Simulation summary

La₂PtGa(010) surface in #11, 8.6 Å thick
functional: DFT-HSE06
density of states N(E) averaged over approximately E_F ± 0.2 eV: 0.850 states/eV per atom

Co₈Sn(101) surface in #139, 9.7 Å thick
functional: DFT-r2SCAN
density of states N(E) averaged over approximately E_F ± 0.2 eV: 0.614 states/eV per atom
spin polarisation near the Fermi level: -49.49 %
maximum spin magnetic moment on a single atom: 2.043 μ_B

NbPdZn2, (110) film, about 8 Å thick (on the ordered crystal's own axes), with W for the outermost Nb
functional: DFT-HSE06
density of states N(E) averaged over approximately E_F ± 0.2 eV: 0.364 states/eV per atom

LuCuAl(101̄0) surface in #189, 12.1 Å thick
functional: r2SCAN+SOC
remark: doubtful
density of states N(E) averaged over approximately E_F ± 0.2 eV: 0.544 states/eV per atom

Mg₂La₃In in #123
functional: DFT-r2SCAN
density of states N(E) averaged over approximately E_F ± 0.2 eV: 1.134 states/eV per atom

PtCu₈(001) surface in #139, 7.3 Å thick
functional: DFT-HSE06
remark: doubtful
density of states N(E) averaged over approximately E_F ± 0.2 eV: 0.212 states/eV per atom

FeCo4Ni4 in I4/mmm, (001) surface, 5.2 Å film
functional: DFT-PBEsol
density of states N(E) averaged over approximately E_F ± 0.2 eV: 1.457 states/eV per atom
spin polarisation near the Fermi level: -74.43 %
maximum spin magnetic moment on a single atom: 3.012 μ_B

Rb in #139
functional: HISS
density of states N(E) averaged over approximately E_F ± 0.2 eV: 0.805 states/eV per atom
Fermi velocity averaged over the Fermi surface: 8.393 10⁵ m/s

BaPdZnAl(112̄0) surface in #160, 4.4 Å thick
functional: r2SCAN+SOC
density of states N(E) averaged over approximately E_F ± 0.2 eV: 0.720 states/eV per atom

Nb₂S(100) surface in #12, 6.8 Å thick
functional: r2SCAN+SOC
density of states N(E) averaged over approximately E_F ± 0.2 eV: 0.586 states/eV per atom

Hf2GaN in P63/mmc, (10-10) surface, 8.3 Å film
functional: rev-vdW-DF2
density of states N(E) averaged over approximately E_F ± 0.2 eV: 0.530 states/eV per atom

PtAg3, (11-20) film, about 8 Å thick ({110} on the underlying cubic axes), with Mg for the outermost Ag
functional: DFT-HSE06
remark: doubtful
density of states N(E) averaged over approximately E_F ± 0.2 eV: 0.320 states/eV per atom

RhSn₄(110) surface in #68, 11.1 Å thick
functional: r2SCAN+SOC
density of states N(E) averaged over approximately E_F ± 0.2 eV: 0.373 states/eV per atom

Sc₄PtNi₃(112̄0) surface in #166, 11.2 Å thick
functional: DFT-HSE06
density of states N(E) averaged over approximately E_F ± 0.2 eV: 0.499 states/eV per atom

La₂Sc₄Ge₃O₂(101) surface in #139, 12.6 Å thick
functional: DFT-PBEsol
density of states N(E) averaged over approximately E_F ± 0.2 eV: 0.695 states/eV per atom

Sc₅Bi(010) surface in #65, 7.0 Å thick
functional: HISS
density of states N(E) averaged over approximately E_F ± 0.2 eV: 1.436 states/eV per atom